* SnTe in Pm-3m, (110) surface, ending in SnTe over SnTe: r2SCAN+rVV10 outward shift δz of outer Sn atoms with respect to mid-slab 0.10 Å, outward shift δz of outer Te atoms with respect to mid-slab 0.39 Å